Simulation summary

transition-state theory on optB88-vdW//r2SCAN+rVV10 gives the reaction MoCl5 → MoCl4* + Cl* (opening one of the surface's Si-O bonds) on α-cristobalite SiO2(101) at a coverage of 4.9 Cl nm⁻² (1.63 nm² cell, gas at 10 Pa) (remark: r2SCAN+rVV10 missed its lab check on sticking probabilities; a lower path may exist; the product can fall back, so it assumes a further step that takes 1 s; with estimated vibrations) a lg(r_net / s⁻¹) per site, competing pathways excluded, T = 150 °C of -34.1, a lg(r_net / s⁻¹) per site, competing pathways excluded, T = 250 °C of -27.9, a lg(r_net / s⁻¹) per site, competing pathways excluded, T = 350 °C of -24.4 and a lg(r_net / s⁻¹) per site, competing pathways excluded, T = 450 °C of -22.7.